Simulation summary

According to HSE06 hybrid DFT, the Rb2PdBr4Cl2(101) surface in I4/mmm, No. 139 (17.6 Å film) has a surface energy of 0.06 J/m².

At the r2SCAN+rVV10 level, Se substituting for Mo (site 2 of 2) in beta′-MoO3 in P21/c (1 in 8) shows a substitution energy of 7.58 eV.

According to r2SCAN meta-GGA, aluminum-site tin in intermetallic SrGa3Al4 in P4/mmm, No. 123 (1 in 16) has a lattice constant a of 4.565 Å, a lattice constant c of 7.899 Å, a mean distance from the doped site to its 5 nearest neighbours of 2.761 Å and a change in volume per atom of 2.095 %.

According to r2SCAN meta-GGA, a neutral aluminum-on-gold antisite (next to 4 Al, 6 Au, 3 Mg and 1 Sc) in intermetallic MgScAu4Al2 in R-3m, No. 166 (32-atom cell, from the pure elements) has a formation energy of 0.70 eV.

According to r2SCAN meta-GGA, the intermetallic TiAg2Cu3Al4(010) surface in Cm, No. 8 (4.1 Å film) has a density of states within about 0.2 eV of the Fermi level of 0.547 states/eV per atom.

According to DFT (PBEsol), the intermetallic Ti3TaCoAl5(110) surface in P4mm, No. 99 (5.9 Å film) has a density of states within about 0.2 eV of the Fermi level of 0.951 states/eV per atom.

According to PBEsol+DMFT, a neutral iron vacancy in intermetallic Sc5Fe2Cu in Fmmm, No. 69 (32-atom cell) has a largest lasting moment of a d shell in the paramagnet of 0.366 μB and a largest instantaneous moment of a d shell of 1.804 μB.

Experiment gives Mg3V2O8 (Cmce) an optical gap of 3.85 eV (fundamental absorption boundary, optical absorption). At the DD-RSH-CAM level, Mg3V2O8 (magnesium vanadium oxide) in Cmce, No. 64 shows a calculated widest gap near the Fermi level of 6.958 eV and a calculated gap between filled and empty levels of 6.958 eV.

According to DFT (PBEsol), a (111) film of CeO2 (about 9 Å thick, with S for the outermost O) has a mean distance to the nearest neighbour of 2.410 Å, a height between the outermost atoms of 9.316 Å and a distance from a replaced site to the nearest atom of the rest of the film of 2.693 Å.

According to DFT-LDA, the intermetallic W2RuPt(100) surface in I4/mmm, No. 139 (5.8 Å film) has a work function of 4.72 eV.

At the DFT (PBEsol) level, MgBeSn2P4 in I-4 shows a bulk modulus of 69 GPa.

According to DFT (PBEsol), KIn2ClBr2 in I4/mmm, No. 139 has a volume of 33.1 Å³ per atom.

At the r2SCAN meta-GGA level, fluorine-site bromine (site 1 of 2) in Fr2KCdF6 (francium potassium cadmium fluoride) in I4/m, No. 87 (1 in 18) (remark: doubtful: the average over energy may be far from the value at the Fermi level itself, and can even change the other way) shows a density of states within about 0.4 eV of the Fermi level of 0.646 states/eV per atom.

At the optB88-vdW level, a neutral Cs vacancy in Cs2Li2ZrSe4 in C222 (36-atom cell, from the pure elements) (remark: doubtful: it includes the strain energy of another functional's geometry) shows a formation energy of 3.69 eV.

At the r2SCAN+D3(BJ)-ATM level, tungsten-site antimony in WMo3Se8 (tungsten molybdenum selenide) in P-6m2, No. 187 (1 in 4) shows a net spin moment of the cell of 1 μB and a largest spin moment on one atom of 0.215 μB.

At the r2SCAN meta-GGA level, intermetallic Cu5Pd3Sn3 in Cm, No. 8 (remark: doubtful: the cell and its end members may not have kept one structure) shows an energy of mixing from Pd8Sn3 and Cu8Sn3 in the C2/m structure of -60.43 meV/atom.

According to HSE06 hybrid DFT, a neutral tellurium vacancy (site 6 of 6) in Cd7STe6 in R3m, No. 160 (42-atom cell) has a mean outward shift of the defect site's first shell of neighbours of -0.129 Å and a largest shift of a host atom of 1.175 Å.

According to r2SCAN+rVV10, a neutral silver vacancy (9-fold site) in Sc3Ag4Ge2 (scandium silver germanide) in P31m, No. 157 (27-atom cell, from the pure elements) (remark: doubtful: it includes the strain energy of another functional's geometry) has a formation energy of 0.50 eV.

According to DFT (PBEsol), InGa4P5 in R3m has a formation energy of -0.35 eV per atom.

At the OFR2 level, a neutral Cu vacancy (site 1 of 2) in Cu3SbTe4 in I-42m (40-atom cell, from the pure elements) (remark: doubtful: it includes the strain energy of another functional's geometry) shows a formation energy of 0.47 eV.

At the GAM level, Pb3ZnSTe3 in Amm2 (remark: doubtful: it relaxed to a cell whose proportions differ from the given one's by over 8%) shows a calculated band gap of 0.91 eV.

According to r2SCAN meta-GGA, the (110) surface of CaHe2ZrF6 in Fm-3m (12.1 Å film) has a surface energy of 0.57 J/m².

According to PET-OMAD-S (machine-learned potential), the (110) facet of MgPtPdGe (magnesium platinum palladium germanide) in F-43m, No. 216 (6.6 Å film) has a surface energy of 0.81 J/m².

At the DFT (PBEsol) level, germanium-site molybdenum in Fe2CoGe (iron cobalt germanide) in F-43m, No. 216 (1 in 8) shows a density of states within about 0.4 eV of the Fermi level of 0.655 states/eV per atom, a spin polarisation near the Fermi level of -6.39 % and a largest spin moment on one atom of 2.739 μB.